Simulation summary

With r2SCAN+rVV10 with HSE06 band edges, we obtain for a trigonal CaMg₂Bi₂ (0001)/cubic Rb₂PtCl₆ (111) junction a valence band offset of CaMg₂Bi₂ with respect to Rb₂PtCl₆ of 2.73 eV and a conduction band offset of CaMg₂Bi₂ with respect to Rb₂PtCl₆ of 0.290 eV.
With r2SCAN+rVV10 with HSE06 band edges, we obtain for F-43m AlSb(110) on P-4m2 InGaSb2(100) [zincblende (110)], fit 2 a valence band offset of AlSb with respect to InGaSb₂ of -0.634 eV and a conduction band offset of AlSb with respect to InGaSb₂ of 0.808 eV.
Calculations on Pna21 MgGeN2(100) on I4/mmm Li2CN2(101) with r2SCAN+rVV10 with HSE06 band edges yield a valence band offset of MgGeN₂ with respect to Li₂CN₂ of 1.20 eV and a conduction band offset of MgGeN₂ with respect to Li₂CN₂ of 0.450 eV.
With r2SCAN+rVV10 with HSE06 band edges, we obtain for Fd-3m MgAl2O4(110) on Fm-3m CaF2(110) a valence band offset of MgAl₂O₄ with respect to CaF₂ of 1.72 eV and a conduction band offset of MgAl₂O₄ with respect to CaF₂ of -0.506 eV.
With r2SCAN+rVV10 with HSE06 band edges, we obtain for an orthorhombic Y₃TaO₇ (110)/cubic PbSe (111) junction, lattice match 2 a valence band offset of Y₃TaO₇ with respect to PbSe of -3.02 eV and a conduction band offset of Y₃TaO₇ with respect to PbSe of 1.74 eV.
Calculations on a cubic Lu₂O₃ (110)/cubic GaAs (110) junction with r2SCAN+rVV10 with HSE06 band edges yield a valence band offset of Lu₂O₃ with respect to GaAs of -1.99 eV and a conduction band offset of Lu₂O₃ with respect to GaAs of 2.42 eV. Measurements on the interface of GaAs with Lu2O3 find a conduction band offset of 2.1 eV (Lu2O3's edge is the higher, film, oxide grown by ALD, internal photoemission).
Calculations on an orthorhombic SrH₂ (100)/orthorhombic TlAgTe (100) junction with r2SCAN+rVV10 with HSE06 band edges yield a valence band offset of SrH₂ with respect to TlAgTe of -1.49 eV and a conduction band offset of SrH₂ with respect to TlAgTe of 1.84 eV.
With r2SCAN+rVV10 with HSE06 band edges, we obtain for a cubic Ca₃BiN (100)/orthorhombic ScAlN₂ (010) [wurtzite (10-10)] junction, lattice match 3 a valence band offset of Ca₃BiN with respect to ScAlN₂ of 1.88 eV and a conduction band offset of Ca₃BiN with respect to ScAlN₂ of -1.62 eV.
Calculations on a monoclinic Bi₂In₄S₉ (001)/zinc-blende AlSb (110) junction with r2SCAN+rVV10 with HSE06 band edges yield a valence band offset of Bi₂In₄S₉ with respect to AlSb of -1.51 eV and a conduction band offset of Bi₂In₄S₉ with respect to AlSb of -0.758 eV.
Calculations on P-421m BaTe3(001) on I-4 Cu2ZnSnS4(001) with r2SCAN+rVV10 with HSE06 band edges yield a valence band offset of BaTe₃ with respect to Cu₂ZnSnS₄ of -0.306 eV and a conduction band offset of BaTe₃ with respect to Cu₂ZnSnS₄ of -0.253 eV.
With r2SCAN+rVV10 with HSE06 band edges, we obtain for a monoclinic AlNbO₄ (201̄)/cubic Si (110) junction, lattice match 3 a valence band offset of AlNbO₄ with respect to Si of -2.47 eV and a conduction band offset of AlNbO₄ with respect to Si of 1.53 eV.
With r2SCAN+rVV10 with HSE06 band edges, we obtain for R-3m AgInO2(11-20) on P-3m1 HfS2(0001) a valence band offset of AgInO₂ with respect to HfS₂ of 0.769 eV and a conduction band offset of AgInO₂ with respect to HfS₂ of 0.540 eV.
With r2SCAN+rVV10 with HSE06 band edges, we obtain for a cubic GaAs (100)/orthorhombic BaTiO₃ (100) junction, lattice match 2 a valence band offset of GaAs with respect to BaTiO₃ of 2.79 eV and a conduction band offset of GaAs with respect to BaTiO₃ of 0.584 eV.
Calculations on an anti-Ruddlesden-Popper Ca₄P₂O (001)/hexagonal AlN (101̄0) junction with r2SCAN+rVV10 with HSE06 band edges yield a valence band offset of Ca₄P₂O with respect to AlN of 1.69 eV and a conduction band offset of Ca₄P₂O with respect to AlN of -1.91 eV.
Calculations on a cubic LiCl (100)/orthorhombic SrSnO₃ (101) junction, lattice match 2 with r2SCAN+rVV10 with HSE06 band edges yield a valence band offset of LiCl with respect to SrSnO₃ of -0.902 eV and a conduction band offset of LiCl with respect to SrSnO₃ of 3.42 eV.
Calculations on a tetragonal RbN₃ (001)/tetragonal Cu₂HgSiTe₄ (001) junction with r2SCAN+rVV10 with HSE06 band edges yield a valence band offset of RbN₃ with respect to Cu₂HgSiTe₄ of -2.51 eV and a conduction band offset of RbN₃ with respect to Cu₂HgSiTe₄ of 2.36 eV.
Calculations on a tetragonal InGaSb₂ (100) [zincblende (110)]/hexagonal BaAgSb (101̄0) junction with r2SCAN+rVV10 with HSE06 band edges yield a valence band offset of InGaSb₂ with respect to BaAgSb of -0.408 eV and a conduction band offset of InGaSb₂ with respect to BaAgSb of -0.650 eV.
Calculations on a cubic ZnS (110)/rhombohedral CuRhO₂ (101̄4) junction with r2SCAN+rVV10 with HSE06 band edges yield a valence band offset of ZnS with respect to CuRhO₂ of -0.606 eV and a conduction band offset of ZnS with respect to CuRhO₂ of 0.506 eV.
Calculations on F-43m HoAuSn(100) on P42/mnm SnO2(110), fit 3 with r2SCAN+rVV10 with HSE06 band edges (remark: 4f levels left out) yield a valence band offset of HoAuSn with respect to SnO₂ of 3.46 eV and a conduction band offset of HoAuSn with respect to SnO₂ of 0.647 eV.
Calculations on a hexagonal ZnO (101̄0)/orthorhombic BaCO₃ (001) junction with r2SCAN+rVV10 with HSE06 band edges yield a valence band offset of ZnO with respect to BaCO₃ of 1.60 eV and a conduction band offset of ZnO with respect to BaCO₃ of -2.15 eV.
Calculations on a cubic Si (110)/cubic Sc₂O₃ (110) junction with r2SCAN+rVV10 with HSE06 band edges yield a valence band offset of Si with respect to Sc₂O₃ of 3.55 eV and a conduction band offset of Si with respect to Sc₂O₃ of -1.02 eV.
With r2SCAN+rVV10 with HSE06 band edges, we obtain for a rock-salt LiF (100)/orthorhombic SrSnO₃ (010) junction a valence band offset of LiF with respect to SrSnO₃ of -3.00 eV and a conduction band offset of LiF with respect to SrSnO₃ of 5.27 eV.
With r2SCAN+rVV10 with HSE06 band edges, we obtain for a pyrite-type RuTe₂ (100)/tetragonal ThOTe (001) junction a valence band offset of RuTe₂ with respect to ThOTe of -0.264 eV and a conduction band offset of RuTe₂ with respect to ThOTe of -0.105 eV.
With r2SCAN+rVV10 with HSE06 band edges, we obtain for a tetragonal BaO₂ (001)/cubic Si (110) junction, lattice match 3 a valence band offset of BaO₂ with respect to Si of -0.503 eV and a conduction band offset of BaO₂ with respect to Si of 2.24 eV.
With r2SCAN+rVV10 with HSE06 band edges, we obtain for F-43m AlP(110) on Fm-3m PbTe(110) a valence band offset of AlP with respect to PbTe of -0.441 eV and a conduction band offset of AlP with respect to PbTe of 1.44 eV.
Calculations on Pm-3m BaSnO3(100) on Fmmm Rb2P3(111) with r2SCAN+rVV10 with HSE06 band edges yield a valence band offset of BaSnO₃ with respect to Rb₂P₃ of -2.38 eV and a conduction band offset of BaSnO₃ with respect to Rb₂P₃ of -1.15 eV.
With r2SCAN+rVV10 with HSE06 band edges, we obtain for a monoclinic La₂Si₂O₇ (011)/tetragonal BaSrTi₂O₆ (100) [perovskite (110)] junction a valence band offset of La₂Si₂O₇ with respect to BaSrTi₂O₆ of -0.350 eV and a conduction band offset of La₂Si₂O₇ with respect to BaSrTi₂O₆ of 3.29 eV.
Calculations on Fm-3m K2Te(111) on Fd-3m CoCr2O4(111) with r2SCAN+rVV10 with HSE06 band edges yield a valence band offset of K₂Te with respect to CoCr₂O₄ of 0.0504 eV and a conduction band offset of K₂Te with respect to CoCr₂O₄ of -1.02 eV.
Calculations on an orthorhombic BiVO₄ (010)/pyrochlore Ca₂Ta₂O₇ (100) junction with r2SCAN+rVV10 with HSE06 band edges yield a valence band offset of BiVO₄ with respect to Ca₂Ta₂O₇ of -0.431 eV and a conduction band offset of BiVO₄ with respect to Ca₂Ta₂O₇ of -0.593 eV.
With r2SCAN+rVV10 with HSE06 band edges, we obtain for a trigonal Ge₂As₂Te₅ (0001)/InSe (0001) (P6₃/mmc) junction a valence band offset of Ge₂As₂Te₅ with respect to InSe of 0.909 eV and a conduction band offset of Ge₂As₂Te₅ with respect to InSe of 0.239 eV.
Calculations on a cubic InP (110)/half-Heusler LiZnN (110) junction with r2SCAN+rVV10 with HSE06 band edges yield a valence band offset of InP with respect to LiZnN of 0.231 eV and a conduction band offset of InP with respect to LiZnN of -0.286 eV.
Calculations on a monoclinic HfZrO₄ (102̄) [ferroelectric hafnia (210)]/olivine-type Ca₂GeO₄ (010) junction with r2SCAN+rVV10 with HSE06 band edges yield a valence band offset of HfZrO₄ with respect to Ca₂GeO₄ of -0.168 eV and a conduction band offset of HfZrO₄ with respect to Ca₂GeO₄ of 0.0990 eV.